{"formula": "OH-terminated amorphous HfO2 (6.7 OH nm⁻²)", "case": "reaction O-H* + Hf(NO3)4 → O-Hf(NO3)3* + HNO3, 1.19 nm² cell, gas at 10 Pa", "xc": "transition-state theory on HSE06-D3(BJ)//r2SCAN+rVV10", "remark": "r2SCAN+rVV10 missed its lab check on sticking probabilities; a lower, reacted state exists; one patch of a glass that a learned potential made", "log₁₀ of the net reaction rate per surface site (s⁻¹) at 150 °C, side reactions ignored": 1.2, "log₁₀ of the net reaction rate per surface site (s⁻¹) at 250 °C, side reactions ignored": 3.3, "log₁₀ of the net reaction rate per surface site (s⁻¹) at 350 °C, side reactions ignored": 4.0, "log₁₀ of the net reaction rate per surface site (s⁻¹) at 450 °C, side reactions ignored": 4.0}
{"formula": "rock salt AlN with compensating vacancies on 4.17% of the cation sites and compensating vacancies on 4.17% of the N sites", "case": "stress-free, Al46N46 cell", "xc": "r²SCAN", "remark": "the same calculation in r2SCAN+rVV10 missed its lab check", "ΔE vs. wurtzite (B4) [meV per formula unit]": 277.1}
{"formula": "HN(CH3)2 adsorbed on Si-terminated NbSi2(10-12)", "xc": "RPBE//rev-vdW-DF2", "remark": "the same calculation in rev-vdW-DF2 missed its lab check on binding energies", "ΔG_ads (harmonic approximation, 200 °C, 10 Pa) [eV]": 0.82, "ΔG_ads (harmonic approximation, 300 °C, 10 Pa) [eV]": 1.06, "ΔG_ads (harmonic approximation, 400 °C, 10 Pa) [eV]": 1.31}
{"formula": "reaction Ti(CH3CH(CH3)O)* + H* → Ti* + CH3CH(CH3)OH* on N/Ti-terminated TiN(100)", "xc": "harmonic transition-state theory on r2SCAN+rVV10//rev-vdW-DF2", "remark": "the same calculation in rev-vdW-DF2 missed its lab check on barriers; the saddle is only one stage's, and another may be higher; DFT didn't follow the whole path", "log10(k_f/s⁻¹) at 200 °C, per site at unit coverages": -9.1, "log10(k_f/s⁻¹) at 300 °C, per site at unit coverages": -5.3, "log10(k_f/s⁻¹) at 400 °C, per site at unit coverages": -2.6, "common logarithm of the rate constant of the back reaction in s⁻¹ per site, at 300 °C and unit coverages": 12.8}
{"formula": "monoclinic (P21/c) ZrO2 with Gd on 6.25% of the cation sites and compensating vacancies on 1.56% of the O sites", "case": "clamped to the polar phase's (001) plane at +3% biaxial strain, in its own lowest orientation, one quasi-random Zr30Gd2O63 cell", "xc": "HSE06 on r2SCAN+rVV10 geometries", "remark": "not checked against measurements", "energy relative to the polar o-phase (Pca2_1) film [meV per formula unit]": -116.9}
{"formula": "O vacancy in a stack of monoclinic HfO2(010) sandwiched between TiN(001) electrodes", "case": "2.0 Å from the electrode's outer plane at interface 1, at a site bonded to 3 Hf + 1 Ti, 9.4×10¹³ per cm²", "xc": "GGA-PBEsol", "remark": "one site in one model", "Bader charge transfer from defect to electrode, in electrons gained by the electrode": 0.27}
{"formula": "SrF2(s)", "sg": "Fm-3m", "case": "etch reaction SrF2(s) + 2 H2(g) → SrH2(g) + 2 HF(g)", "xc": "RPBE//r2SCAN+rVV10", "remark": "only r2SCAN+rVV10 has a lab check's verdict", "ΔE_overall per atom removed [eV]": 7.72}
{"formula": "single-layer MoS2 after substitution of 2 O for each of 11.5 S atoms per nm²", "case": "reaction S(surface) + 2 H2O(g) → 2 O(surface) + H2S(g) + H2(g), 1.40 nm² cell", "xc": "RPBE//r2SCAN+rVV10", "remark": "not checked against measurements; a rebuilt layer, which a real surface needn't reach", "mean energy of reaction for building up this coverage from zero [eV]": 2.11, "mean differential reaction energy over the coverage step from 8.6 per nm² to this coverage [eV]": 0.48}